First-principles data

Crystal & System & Theory & Remark & Quadrupole coupling C_Q of ¹⁷O [MHz] \\
\hline
amorphous InGaZnO4 (cooled at 3 K/ps) & O atom (bonded to 1 In, 1 Ga and 1 Zn at 1.82 to 2.28 Å), defect-free, quenched sample 8 & r²SCAN with semicore states & such values missed their lab check; a learned potential made the glass; the sign means little, as η is near 1 & 3.60 \\